Calculated properties

At the HSE06 ΔSCF on r²SCAN+rVV10 geometries level, a C atom (bonded to O and 2 C, and to O of the surface) of intact adsorbed hexafluoroacetylacetone (enol) on amorphous HfO$_2$ with 6.7 F atoms/nm² (surface coverage 0.84 nm⁻²) (remark: its lab check passed, but had no case like this; one small patch, and a learned potential made the glass; the surface is metastable, as it has a lower form; a bond of the surface opens) shows a binding energy E$_b$ of the carbon 1s level with respect to the vacuum level of the surface without adsorbates (calibrated to one measured line) of 294.41 eV.

At the r²SCAN ΔSCF on r²SCAN+rVV10 geometries level, a C atom (bonded to 3 H and N; one of 6 alike) of intact adsorbed ZrCp(NMe2)3 on clean m-ZrO$_2$($\bar{1}$11) (surface coverage 0.75 nm⁻²) (remark: its lab check passed, but had no case like this) shows a binding energy E$_b$ of the carbon 1s level with respect to the vacuum level of the surface without adsorbates (calibrated to one measured line) of 290.59 eV.

According to r²SCAN ΔSCF on r²SCAN+rVV10 geometries, a C atom (in C4H12NSi; bonded to 3 H and C; one of 2 alike) of the adsorbed product of the step O-H* + SiH2(NEt2)2 → O-SiH2(NEt2)* + HNEt2 on hydroxylated (001) surface of anatase TiO$_2$ with 4.7 terminal OH groups per nm² (surface coverage 0.78 nm⁻²) (remark: its lab check passed, but had no case like this; the real surface's full reconstruction is left out; the product may have lower forms) has a binding energy E$_b$ of the carbon 1s level with respect to the vacuum level of the surface without adsorbates (calibrated to one measured line) of 289.82 eV.

At the PBEsol ΔSCF on r²SCAN+rVV10 geometries level, a C atom (in C4H10AlO; bonded to 3 H and Al) of the adsorbed product of the step AlMe2(OiPr) → AlMe(OiPr)* + Me* on unfunctionalized (10$\bar{1}$0) face of ZnO in the wurtzite structure (surface coverage 0.75 nm⁻²) (remark: its lab check passed, but had no case like this; the product may have lower forms) shows a binding energy E$_b$ of the carbon 1s level with respect to the vacuum level of the surface without adsorbates (calibrated to one measured line) of 288.77 eV.